- Fe [Im3̄m, No. 229], cleavage along a (110) plane doped with Ni at Fe sites, Ni coverage 4.55 atoms nm⁻² or 1 per 4 primitive 1×1 cells, no net cell charge, cleavage through a 1.97 Å interlayer gap: RPBE on rescaled PBEsol geometries (remark: the same calculation in PBEsol missed its lab check) segregation energy per Ni atom from the bulk to the relaxed fracture surface (negative for an embrittler) -0.38 eV, change in relaxed work of separation ΔW_sep/W_sep,0 relative to the pure crystal -6.0 %